Computed values

Q: What does r²SCAN molecular dynamics give for one impact of a neutral 15 eV Ar atom on adsorbate-free MgO(100) (incident along the normal, aimed at a point 0.1 Å from the middle of the widest gap between the top atoms, on a line that passes 1.40 Å from O at the top and 1.45 Å from Mg at the top, slab at 0 K, at the moment of the greatest force on the projectile) (remark: one trajectory, not a mean)?
A: The force F exerted on the projectile is 16.9 eV/Å, the instantaneous distance of the projectile from the nearest magnesium atom is 1.92 angstrom and the projectile depth coordinate measured from the host's highest atom (positive into the solid) is -1.09 angstrom.

Q: What does r2SCAN meta-GGA give for the 11 O atoms (those within 4 Å of the defect) at interstitial H (charge -1; as H on metal; nearest metals In at 1.8 Å, In at 2.2 Å, Ga at 3.0 Å, Zn at 3.6 Å and In at 3.7 Å) in amorphous In-Ga-Zn oxide (In:Ga:Zn = 3:2:1) (remark: not checked against measurements; a learned potential made the glass; usually not the lowest form at this charge; includes a lasting rearrangement of the glass; without the cell's charged background, about 0.2 eV higher per unit of positive charge)?
A: The average defect-induced change in the initial-state O 1s binding energy of the same atoms is 0.05 eV.

Q: What does r²SCAN ΔSCF on HSE06 geometries give for a Si atom (bonded to 4 O at 1.60 to 1.67 Å; 2.7 Å from the defect's centre; 2.4 Å into the amorphous SiO2 from the Si0.75Ge0.25/SiO2 interface at the channel's lower face) at interstitial H (charge +1; 2.8 Å into the amorphous SiO2 from the SiO2/HfO2 interface nearest the channel's lower face) in a stack of HfO<sub>2</sub>/SiO<sub>2</sub> on s-Si<sub>0.75</sub>Ge<sub>0.25</sub>(001) (pseudomorphic to Si) (remark: atoms' shifts narrowly missed their lab check; one small model of the interface; the alloy is an ordered stand-in; the frozen core made Si's shifts 12% too large in test molecules)?
A: The defect-induced shift in the Si 2p binding energy of the same atom is 0.31 eV.

Task: estimate the DD-PBE0 on HSE06 geometries result for a defect pair of an O self-interstitial and a Ti-on-Zr substitution in m-ZrO<sub>2</sub> (charge -1, spin 1/2, about C1 symmetry, nucleus: Zr with 8 O at 2.07 to 2.35 Å, 2.13 Å from the atom with the most spin) (remark: this charge is never the stable one; the isotropic part lacks core polarization).
Answer: anisotropic component (A∥ − A<sub>iso</sub>)/2 of the ⁹¹Zr hyperfine tensor 0.36 MHz

Task: estimate the TASK result for C_O point defect close to the interface of amorphous SiO<sub>2</sub> on amorphous InGaZnO<sub>4</sub> (4.0 Å into the a-InGaZnO<sub>4</sub> from interface 1) (remark: one site in one model; one charge is only metastable; the glass itself may hold the carrier; includes a wider rearrangement of the stack; an unsure charge correction; the same calculation in HSE06 missed its lab check).
Answer: (+6/+5) charge transition level above the a-InGaZnO<sub>4</sub> VBM 3.15 eV and (+5/+4) charge transition level above the a-InGaZnO<sub>4</sub> VBM -0.14 eV

Task: estimate the ωB97M-V//ωB97X-D3(BJ) result for the gas-phase dissociative electron attachment e⁻ + GaH2(hmds) → GaH(hmds) + H⁻ (hmds: bis(trimethylsilyl)amido) (remark: not checked against measurements).
Answer: thermochemical threshold E<sub>th</sub>(0 K) 2.62 eV

Task: estimate the ωB97M-V//r²SCAN+rVV10 result for the reaction In* + 3 F* + CH3COOH(g) → In vacancy + InF2(CH3COO)(g) + HF(g) at a top In atom (originally bonded to 3 O and 3 F) on fluorinated bixbyite In2O3(111), with 3.4 F per nm² (1.78 nm² cell) (remark: r2SCAN+rVV10 missed its lab check on which materials etch).
Answer: net reaction energy per atom removed 5.99 eV

Q: What does ωB97X-D3(BJ) give for the reactant-complex minimum on the gas-phase potential energy surface for the protolysis NbI<sub>5</sub> + HN(CH<sub>3</sub>)<sub>2</sub> → Nb(N(CH<sub>3</sub>)<sub>2</sub>)I4 + HI (in the singlet electronic state)?
A: The relative entropy at 298 K and 1 bar (vs. separated reactants) is -182.8 J/(mol K) and the net Hirshfeld charge on the first reactant moiety is -0.14 e.

Q: What does optB88-vdW on rev-vdW-DF2 geometries give for an ordered monolayer of the alkene C8H7F9 (Si-H* + R-CH=CH2 → Si-CH2CH2R*, R = 1H,1H,2H,2H-perfluorohexyl) on H–Si(111) (one H on each surface Si) (remark: this kind of calculation missed its lab check)?
A: The surface coverage that minimizes the energy per molecule (out of 2.23, 2.61 and 3.13) is 3.13 molecules/nm².

Task: estimate the transition-state theory on RPBE//r²SCAN+rVV10 result for the reaction N2H4 → NHNH2* + H* (dissociative adsorption) on bare rutile TiO<sub>2</sub>(110) (1.15 nm² supercell) (remark: r2SCAN+rVV10 missed its lab check on barriers; sensitive to the slab's thickness).
Answer: log10(k/s⁻¹) from the adsorbed state at 100 °C 4.8, log10(k/s⁻¹) from the adsorbed state at 200 °C 6.4, log10(k/s⁻¹) from the adsorbed state at 300 °C 7.5 and log10(k/s⁻¹) from the adsorbed state at 400 °C 8.2

Q: What does r²SCAN with half a core hole give for an O atom (neighbours Ga at 1.85 Å (which has 4 O), Ga at 1.93 Å (5 O), Ga at 1.98 Å (5 O)) in amorphous gallium zinc oxide with an atomic Ga:Zn ratio of 5:1 (melt-quench model no. 1, without defects, 1 eV smearing, energy calibration from the experimental ZnO peak position) (remark: such values missed their lab check; a learned potential made the glass)?
A: The O K-edge onset energy (σ = 0.25 Mb) is 532.60 eV, the absorption-weighted mean photon energy ⟨E⟩ at the O K edge from 528 to 548 eV is 539.48 eV, the photon energy of the 1st of 3 absorption maxima at the oxygen K edge is 535.1 eV, the energy position of oxygen K-edge XANES peak 2 of 3 is 537.4 eV and the O K-edge XANES peak position (peak 3 of 3) is 543.5 eV.

Task: estimate the DD-PBE0 on HSE06 geometries result for a defect pair of a Si-on-Ga substitution and a Li-on-Ga substitution in gallium nitride GaN (charge 0, spin 1/2, about Cs symmetry, nucleus: Ga with 4 N at 1.95 Å, 4.37 Å from the atom with the most spin, mean of 2 alike).
Answer: ⁶⁹Ga quadrupolar coupling constant C<sub>Q</sub> 2.03 MHz and spin density integrated over the atom's Voronoi cell 0.001 electrons

Task: estimate the HSE06-D3(BJ)//r²SCAN+rVV10 result for the ligand transfer Cl* + HCOOH → HCOO* + HCl, which hands HCOO to the added Co atom (originally bonded to 4 Cl) on CoCl2(10-14) with one added CoCl2 unit (1.49 nm² cell) (remark: r2SCAN+rVV10 missed its lab check on barriers; a lower path may exist; the saddle may be that of another motion).
Answer: intrinsic activation energy (relative to the adsorbed reactant) 1.13 eV, ΔE<sub>TS</sub> (relative to the separated reactants) -0.13 eV, reverse barrier height referenced to an intermediate 0.47 eV and maximum energy climb along the path through desorption, from any state to a later one 1.37 eV

Q: What does LDA + Kubo-Greenwood on PBEsol geometries give for Hf randomly substituted for Ta in Ta (space group Im-3m) (concentration of 12.0 per 100 host sites, no thermal vibrations, isotropic average)?
A: The residual electrical resistivity is 10.4 μΩ-cm and the residual electrical resistivity normalized by defect concentration is 0.87 μΩ cm per % of sites.

Task: estimate the LAK result for N_O in the TiN(111)/m-HfO<sub>2</sub>(001)/TiN(111) stack (monoclinic HfO<sub>2</sub> region, 8.4 Å away from the last atomic plane of the electrode at interface 1, bonded to 3×Hf, 6.3×10¹³ cm⁻²) (remark: one site in one model).
Answer: Bader charge transfer from defect to electrode, in electrons gained by the electrode 0.04 and net atomic charge of N from Bader analysis -1.71 e

Q: What does r2SCAN meta-GGA give for a defect pair of an interstitial F atom and a Si-on-C antisite defect in 4H-SiC (C_h site, net magnetic moment 1 μB when the charge is 0 and 0 μB when it is -1) (remark: one charge is never the lowest (negative U); such values missed their lab check)?
A: The luminescence band width at 0 K for capture of an electron by the defect with charge 0 is 0.44 eV.

Task: estimate the r²SCAN+rVV10 result for the band of the O-H stretch of hydrogen-bonded OH bonded to Si (the higher in wavenumber of 2 such; one mode per cell) at the reacting site after the step Ge-O-H* + HfCl4 → Ge-O-HfCl3* + HCl (earlier: GeCl4 binds at O-H and loses Cl as HCl, then H2O replaces the grafted group's Cl with OH, releasing HCl (three times)) on α-cristobalite SiO2(101) with 4.9 single silanols per nm² (1.6 nm² cell) (remark: not checked against measurements; the product may have lower forms).
Answer: I<sub>IR</sub> per cell (E ⊥ surface) 260 km/mol

Q: What does LAK with a full core hole on r²SCAN geometries give for an O atom (neighbours Ga at 1.88 Å (which has 4 O), Ga at 1.90 Å (4 O), Ga at 1.92 Å (5 O)) in amorphous gallium zinc oxide with an atomic Ga:Zn ratio of 2:1 (melt-quench model no. 6, without defects, 1 eV smearing, energy calibration from the experimental ZnO peak position) (remark: not checked against measurements; a learned potential made the glass)?
A: The X-ray absorption cross-section σ at O K-edge peak 1 of 2 is 1.26 Mb and the O K-edge absorption cross section at the 2nd of 2 peaks is 0.67 Mb.

Task: estimate the LAK on r²SCAN geometries result for an O atom (bonded to 3 Ga at 1.85 to 1.90 Å) (the 2nd highest in coupling of 3 such) in amorphous indium gallium oxide with an atomic In:Ga ratio of 1:5 (quenched, defect-free, sample ID 7) (remark: such values missed their lab check; a learned potential made the glass).
Answer: oxygen-17 quadrupolar coupling C_Q 5.44 MHz

Task: estimate the r²SCAN+rVV10 result for free-standing defect-free H-phase WSe<sub>2</sub> monolayer with one Na adatom, at 6% biaxial tensile strain (remark: not checked against measurements).
Answer: ΔE‡ for passage through the sheet, relative to the landing site 2.96 eV

Q: What does GGA-PBEsol give for a single Ru adatom at a type-A step edge (square microfacet) of Ru(0001) with every third edge atom replaced by Si (remark: functionals disagree on its spin; the added element's arrangement is assumed)?
A: The nearest-neighbour distance to Ru at the foot of the step is 2.45 angstrom, the atoms-in-molecules (Bader) charge at the step foot is -0.03 e and the size of the Hirshfeld local spin moment at the step foot is 0.00 μ_B.

Task: estimate the RPBE-D3//r²SCAN+rVV10 result for AsH<sub>3</sub> on the 2×1 Ge(100) surface, each dimer half OH- and half H-terminated, with the OH ends all on one side of the row (undissociated, 0.78 molecules/nm²) (remark: not checked against measurements).
Answer: E<sub>slab</sub>+ads − E<sub>slab</sub> − E<sub>ads</sub>,free -0.28 eV

Q: What does harmonic transition-state theory on r²SCAN+rVV10//rev-vdW-DF2 give for bond scission in Al(CH<sub>3</sub>)<sub>3</sub>* to give Al(CH<sub>3</sub>)<sub>2</sub>* and CH<sub>3</sub>* on Al-terminated RuAl(100) with a pre-existing F adlayer of 13.0 atoms per nm² (supercell area of 1.07 nm²) (remark: the same calculation in rev-vdW-DF2 missed its lab check on clean surfaces' barriers; the surface itself rearranges; the layer rearranges into a higher form than its reference, and a lower one may exist; an earlier saddle may be higher)?
A: The log10 k<sub>f</sub>(200 °C) in s⁻¹ is 10.0, the log10 k<sub>f</sub>(300 °C) in s⁻¹ is 10.4, the log10 k<sub>f</sub>(400 °C) in s⁻¹ is 10.6 and the base-10 logarithm of the per-site reverse rate constant in s⁻¹ at 300 °C and unit coverages is 2.6.

Q: What does DFT-LDA give for a stack of 6 MoS<sub>2</sub> monolayers in AbA BcB CaC BcB CaC BcB order (stacking written from the bottom layer up, anion sites capitalized) (remark: not checked against measurements)?
A: The E<sub>v</sub> vs. top-surface vacuum level is -5.356 eV and the CBM energy referenced to the top-surface vacuum level is -4.582 eV.

Q: What does r2SCAN meta-GGA give for an ordered alloy with gold at a site fraction x = 1/16 on the molybdenum sublattice of Mo (space group Im-3m) (Mo<sub>15</sub>Au cell in Pm-3m, no net charge)?
A: The average cell edge a reduced to the host unit cell is 3.159 angstrom.

Task: estimate the ωB97M(2) with measured sublimation enthalpies and rev-vdW-DF2's formation energy of the solid result for the reaction 1/2 [CoCl2]2(g) + 5/4 Si2H6(g) → CoSi2(s) + 1/2 SiCl4(g) + 15/4 H2(g) (remark: the same calculation in ωB97M-V missed its lab check).
Answer: ΔH(298 K) of reaction -3.75 eV

Task: estimate the r²SCAN+rVV10//rev-vdW-DF2 result for the reaction AlH(CH3)* → Al(CH3)* + H* on Al/Cu-terminated η2-CuAl(001) (axes b < c < a) (remark: this method puts whole depositions too far uphill).
Answer: ΔE of reaction with adsorbates at infinite separation 0.52 eV

Q: What does PBE0-D3(BJ)//ωB97X-D3(BJ) give for the gas-phase dissociative ionization e⁻ + Co(NMe2)2 → Co(NMe2) + NMe2⁺ (rearranged) + 2 e⁻ (remark: not checked against measurements; a ground state's spin is unsure; an electronic state is unsure)?
A: The thermochemical threshold E<sub>th</sub>(0 K) is 8.83 eV.

Task: estimate the r2SCAN meta-GGA result for a regular Ga-O bond near the interface of Al2SiO5 on GaN(0001) (0.1 Å into the amorphous Al2SiO5 from interface 1, the Ga face, (0001), of GaN against Al2SiO5, total charge 0, reaction: Ga-O + H2 → Ga-H + H-O) (remark: one path at one site in one model; not checked against measurements).
Answer: forward activation energy 1.21 eV

Q: What does ωB97M-V//ωB97X-D3(BJ) give for gaseous Te(hmds) (name: (bis(trimethylsilyl)amido)tellurium) (remark: not checked against measurements)?
A: The AIE is 7.26 eV.

Task: estimate the r²SCAN with half a core hole result for an O atom (neighbours In at 2.08 Å (which has 5 O), In at 2.09 Å (5 O), In at 2.24 Å (6 O); 2.63 Å from the defect) at an O vacancy (charge +2; the missing O was bonded to 2 In and 1 Ga; nearest metals Ga at 2.1 Å, In at 2.3 Å, In at 2.4 Å, In at 3.4 Å and In at 3.6 Å) in amorphous In-Ga oxide (In:Ga = 2:1) (remark: such values missed their lab check; a learned potential made the glass).
Answer: O K-edge NEXAFS onset shift referenced to the same atom without the defect -1.15 eV and O K-edge XANES centroid shift (same atom, with defect minus without) -0.37 eV

Q: What does rev-vdW-DF2 give for SiClCH3* dissociation to SiCH3* and Cl* on Mo/Si-terminated t-MoSi2(110) (remark: this method missed its lab check)?
A: The barrier height from the adsorbed reactant to the transition state is 0.01 eV.